Computed values

Within rev-vdW-DF2, As_Se point defect in suspended monolayer 1T-PtSe₂ (remark: not checked against measurements) is found to have an E_form of the neutral defect relative to elemental solid As and solid Se of 0.96 eV. the transition state of the gas-phase protolysis MoH2Cp2 + HCl → MoH2CpCl + CpH (S = 0 pathway) was studied in ωB97X-D3(BJ), where its H···C separation in the nascent bond equals 1.13 angstrom and its forming-bond H-C Mayer BO equals 0.83.